First-principles data

hexagonal La3CuIn5 [P-62m]
functional: DFT-PBEsol
volume: 25.9 Å³ per atom